{"compound": "Ag2 Fe1 Y5", "space_group": "#55", "method": "DFT-r2SCAN", "N_4d(EF) of Y in states/(eV·Y atom)": 0.91, "N_3d(EF) of Fe in states/(eV·Fe atom)": 0.57, "N_4d(EF) of Ag in states/(eV·Ag atom)": 0.053}
{"compound": "Ag4 Ti1", "space_group": "#87", "method": "DFT-r2SCAN", "max. atomic-sphere spin moment ms [μ_B]": 1.01}
{"compound": "F4 V1", "space_group": "#55", "method": "r2SCAN+U+rVV10", "formation energy per atom [eV per atom]": -2.93, "measured": "F4 V1 (hexagonal): formation enthalpy = -1403.3 kJ/mol (298 K)"}
{"compound": "O4 Sr3 Zn1", "space_group": "#65", "method": "DFT-r2SCAN", "conduction-band density-of-states effective mass [mₑ]": 0.34, "Nc at room temperature [cm⁻³]": 5e+18, "gap to the next-higher conduction band [eV]": 1.44, "effective hole mass [mₑ]": 1.4, "effective hole mass for density of states calculations [mₑ]": 3.3, "valence band effective density of states Nv at room temperature [cm⁻³]": 1.5e+20}
{"compound": "Zr3Sn2Se8", "space_group": "C2/m", "method": "r2SCAN+rVV10", "volume per atom [A^3/atom]": 27.6}
{"compound": "Al1 Cu4 La2 Sn3", "space_group": "#115", "method": "DFT-r2SCAN", "DOS at EF [per eV per atom]": 0.39}
{"compound": "Ba3 Se4 Y1", "space_group": "#65", "method": "r2SCAN+rVV10", "N_5d(EF) of Ba in states/(eV·Ba atom)": 0.40, "N_4d(EF) of Y in states/(eV·Y atom)": 0.68, "N_4p(EF) of Se in states/(eV·Se atom)": 0.033}
{"compound": "C₁₀H₂₀N₂O₆", "space_group": "#14", "method": "DFT-HSE06", "calculated band gap Eg [eV]": 5.38}
{"compound": "I1 Na2 Ni1 O6", "space_group": "#12", "method": "DFT-r2SCAN", "worst-axis ρ0λ [×10⁻¹⁶ Ω m²]": 32.0, "transport spin polarisation [%]": -100}
{"compound": "C14 WFe₂", "method": "DFT-r2SCAN", "electric field gradient Vzz at W [×10²¹ V/m²]": -1.48, "W-site field-gradient asymmetry parameter": 0.00}
{"compound": "Fe5Ga", "space_group": "Cmmm", "method": "DFT-r2SCAN", "ratio of absorption cross-section to particle volume for a small sphere suspended in water at wavelengths of 400 to 700 nm [μm²/μm³]": 17, "ratio of absorption cross-section to particle volume for a small sphere suspended in water at wavelengths of 700 to 1350 nm [μm²/μm³]": 5.4}
{"compound": "Cd3 F12 K1 Rb4", "space_group": "#229", "method": "DFT-r2SCAN", "magnetisation μ0M [T]": 0.032, "degree of spin polarisation at the Fermi energy [%]": -99}
{"compound": "Ca2Mg3Pt2In", "space_group": "Cm", "method": "DFT-r2SCAN", "mean atoms-in-molecules (AIM) charge on Ca [e]": 1.36, "mean atoms-in-molecules (AIM) charge on Mg [e]": 1.22, "mean atoms-in-molecules (AIM) charge on Pt [e]": -2.93, "mean atoms-in-molecules (AIM) charge on In [e]": -0.51}
{"compound": "Ir", "space_group": "P42/mnm", "method": "DFT-r2SCAN", "N_5d(EF) of Ir in states/(eV·Ir atom)": 1.16}
{"compound": "Cr1 O3 Tb1", "space_group": "#62", "method": "r2SCAN+U", "mean atoms-in-molecules (AIM) charge on Tb [e]": 2.19, "mean atoms-in-molecules (AIM) charge on Cr [e]": 1.85, "mean atoms-in-molecules (AIM) charge on O [e]": -1.35}
{"compound": "C₇H₄S₃", "space_group": "#15", "method": "r2SCAN+rVV10", "band gap pressure coefficient [meV/GPa]": -105, "calculated band gap volume deformation potential [eV]": 1.32, "calculated logarithmic volume derivative of the minimum direct bandgap [eV]": 1.42, "bulk modulus under hydrostatic loading [GPa]": 12.6}